DFT results

PBE0-D4//rev-vdW-DF2 predicts that solid Cr(C14H17)2 (C14H17 has SMILES Cc1cc2c(C)c(C)c(C)c(C)c2[cH-]1) (crystalline molecular solid, C2/c symmetry, primitive-cell Z = 2) (remark: the same calculation in rev-vdW-DF2 missed its lab check on differences between like compounds) has a static sublimation energy (no vibrations) of 130.9 kJ/mol, a sublimation enthalpy at 298 K (estimated as the static energy minus 2RT) of 126.0 kJ/mol and a D4 dispersion part of the static sublimation energy of 158.5 kJ/mol.
r2SCAN meta-GGA predicts that S on Si's site with added H near the interface of pseudomorphic Si0.75Ge0.25 on Si(001) (3.3 Å into the Si0.75Ge0.25 from interface 1) (remark: one site in one model; shallow levels aren't counted) has a stable charge with the Fermi level at the VBM of Si0.75Ge0.25 of 1 e and a stable charge with the Fermi level at the CBM of Si0.75Ge0.25 of 0.00 e.
PBEsol ΔSCF on r2SCAN+rVV10 geometries predicts that a C atom (in C6H16NSi; bonded to H, N and 2 C; one of 2 alike) of reacted SiH3(NiPr2) (split into C6H16NSi (on O) and H (on Hf)) on clean m-HfO2(-111) (adsorbed at an areal density of 0.76/nm²) (remark: not checked against measurements; other products may be lower) has a core-level C 1s binding-energy shift (relative to C bonded to H, N and 2 C in gaseous SiH3(NiPr2)) of -0.29 eV.
r2SCAN+rVV10 gives an Au adatom at a close-packed step edge on Au(100) an energy at the step's foot relative to the terrace of -0.195 eV.
r2SCAN meta-GGA gives an O atom (bonded to 1 In, 1 Ga and 1 Zn; 3.28 Å from the defect) at an O vacancy with one H 3.9 Å away (charge -1; as H on metal; the missing O was bonded to 1 In, 2 Ga and 1 Zn; the metals nearest to the vacant site are Zn at 1.5 Å, Ga at 1.8 Å, Ga at 2.1 Å, Zn at 2.6 Å and In at 3.6 Å) in amorphous indium gallium zinc oxide with an atomic ratio of In:Ga:Zn = 2:3:1 (remark: not checked against measurements; a learned potential made the glass; metals trap two of the electrons, and in HSE06 such forms are almost never as stable as charge +1; without the cell's charged background, about 0.2 eV higher per unit of positive charge; with the core hole its sign may differ) an initial-state O 1s binding-energy shift (relative to its element's mean in the defect-free film) of -0.09 eV and an initial-state O 1s binding-energy shift (relative to the same atom without the defect) of -0.26 eV.
r2SCAN meta-GGA gives substitutional Si on the C site at the C-core 90° Shockley partial in the basal plane of hexagonal SiC in P63mc (4H polytype, Burgers vector 1/3⟨1-100⟩, line along ⟨11-20⟩, glide plane (0001), core structure: glide set, with the double-period reconstruction, one defect per 12.3 Å of line) (remark: this method missed its lab check in Si) a binding energy to the dislocation (positive if they attract, Fermi level 0.48 eV above the valence band) of 3.10 eV and a binding energy to the dislocation (positive if they attract, Fermi level 2.4 eV above the valence band) of 3.06 eV.
rev-vdW-DF2//r2SCAN+rVV10 predicts that the etch step (*O)3Si(OH) + HF(g) + H2O(g) → (*O)2SiF(OH) + *OH + H2O(g) (HF breaking the Si-O back bond, with H2O as the proton's relay) on amorphous SiO2 surface bearing 1.4 free OH groups per square nanometer (initial coordination shell of the reacting Si: 4 O at 1.62, 1.64, 1.64 and 1.66 Å, scissile bond 1.66 Å, supercell area 1.45 nm²) (remark: not checked against measurements; one patch of a glass that a learned potential made; one site of one small amorphous model; the surface is metastable, as it has a lower form) has a co-adsorption energy of both molecules before reaction (negative if bound) of -1.17 eV, a reaction energy (from the separated reactants to the separated products) of -1.91 eV, a reaction energy (from the separated reactants to the separated products, at the best site found) of -1.98 eV, a reaction energy (from the separated reactants to the adsorbed products, before desorption) of -2.54 eV and a desorption energy of the gaseous product of 0.64 eV.
harmonic transition-state theory on RPBE//rev-vdW-DF2 gives the reaction Ru(cod)(CO)3* → Ru(CO)3* + cod* on Ru(0001) precovered with 7.5 CO per nm² (1.59 nm² cell, cod: 1,5-cyclooctadiene) (remark: a ligand is bound by another atom than usual; only an estimate, as no saddle converged; may be too fast, as any rise to the separated fragments isn't counted; the reactant is unbound in this method, so this means little) a log10 of the forward rate constant in s⁻¹ (200 °C) of -17.8, a log10 of the forward rate constant in s⁻¹ (300 °C) of -12.4 and a log10 of the forward rate constant in s⁻¹ (400 °C) of -8.6.
HSE06-D3(BJ) on r2SCAN+rVV10 geometries gives one C atom on free-standing pristine graphene (remark: r2SCAN+rVV10 missed the one such barrier measured; bonds of the sheet break open; the atom probably desorbs more easily than it passes; changing places with one of the sheet's atoms may be far easier; changing places with one of the sheet's atoms is probably far easier; partly strain, at r2SCAN+rVV10's lattice constant) a barrier to pass through the sheet from where it lands of 2.98 eV.
rev-vdW-DF2 predicts that atomic N on the Si-terminated hexagonal MoSi2(10-11) surface (nitrogen overlayer of 5.6 atoms/nm² (4 per cell), most loosely bound atom at its most stable binding site, others left adsorbed) (remark: the layer reconstructs the surface, and other reconstructions may be lower; metastable, as a structure with another adatom moved lies lower) has a height of N above the clean surface's top atoms of -0.03 Å, a distance from N to the nearest Si of 1.85 Å, a distance from N to the nearest Mo of 2.29 Å, a distance from N to the nearest other N of the layer of 2.72 Å and a Bader charge of N of -2.01 e.
PBEsol ΔSCF on r2SCAN+rVV10 geometries gives a C atom (bonded to 2 H, O and C) of intact adsorbed EtOH on bare Si0.5Ge0.5(100) in the p(2×2) buckled-dimer reconstruction (adsorbed at an areal density of 0.82/nm²) (remark: not checked against measurements; one random arrangement of the alloy; less sure, as electrons probably drifted into a level that the hole pulls down) a core-level C 1s binding-energy shift (relative to C bonded to 2 H, O and C in gaseous EtOH) of -0.40 eV.
HSE06 hybrid DFT gives substitutional carbon (C_O) with additional hydrogen near the a-Al2O3/a-InGa3Zn2O8 heterointerface (z = 1.0 Å into amorphous InGa3Zn2O8, with z = 0 at interface 1) (remark: one site in one model; one charge is only metastable; the glass itself may hold the carrier; the passivant doesn't stay bonded at the defect; includes a wider rearrangement of the stack; this method missed its lab check) a transition level above valence band of amorphous InGa3Zn2O8 (+1/0) of 2.94 eV.
transition-state theory on RPBE//r2SCAN+rVV10 predicts that the reaction NH3 → NH2* + H* (dissociative adsorption) on adsorbate-free Re(0001) (in-plane supercell area 1.05 nm²) (remark: r2SCAN+rVV10 missed its lab check on barriers) has a log10 of the rate of crossing the barrier in s⁻¹ (from the gas at 1 Torr, per free site, 300 °C) of -2.6, a log10 of the rate of crossing the barrier in s⁻¹ (from the gas at 1 Torr, per free site, 400 °C) of -1.8, a log10 of the rate constant of crossing the barrier in s⁻¹ (from the adsorbed state, 100 °C) of -2.1, a log10 of the rate constant of crossing the barrier in s⁻¹ (from the adsorbed state, 200 °C) of 1.0, a log10 of the rate constant of crossing the barrier in s⁻¹ (from the adsorbed state, 300 °C) of 3.0 and a log10 of the rate constant of crossing the barrier in s⁻¹ (from the adsorbed state, 400 °C) of 4.5.
HSE06 hybrid DFT gives O interstitial near the amorphous Al2O3/amorphous SiO2 interface (d = 5.5 Å from interface 2 into a-Al2O3, bonding: 1 O (q = +2), 2 Al (q = -2)) (remark: one site in one model; includes a wider rearrangement of the stack; not converged with the cell's size; an unsure charge correction; this method missed its lab check) an effective correlation energy U (charge +1) of 1.31 eV.
HSE06 hybrid DFT predicts that a substitutional ruthenium impurity at the aluminum site in aluminum nitride AlN (charge -1, spin 1, about C3v symmetry, nucleus: N with 4 Al at 1.86 to 1.89 Å, 4.8 Å from the atom with the most spin, mean of 6 alike) (remark: the ground state is unsure) has an isotropic ¹⁴N hyperfine coupling a of 1.18 MHz, an axial ¹⁴N hyperfine coupling b (A∥ = a + 2b) of 0.19 MHz, a quadrupole coupling eQVzz/h of ¹⁴N of -0.42 MHz, a field-gradient asymmetry η of 0.05, a net spin on the atom (in its Voronoi cell) of 0.006 electrons and a net s spin on the atom (in its PAW sphere) of 0.001 electrons.
rev-vdW-DF2 on r2SCAN+rVV10 geometries gives the reaction Si-O + H2S → Si-SH + H-O of one molecule with one Si-O bond in Si2N2O with an amorphous structure (one representative site, d(Si–O) = 1.61 Å, ∠Si–O–Si = 163°, attacked Si bound to 1 O + 3 N, leaving O to 2 Si) (remark: barely checked against measurements; a learned potential made the glass; other bonds change too; probably about 0.2 eV too low, to judge by coupled cluster on molecules; the highest of 2 saddles; a higher saddle may lie on the way) a transition-state energy (relative to the free gas and the empty glass) of 3.39 eV.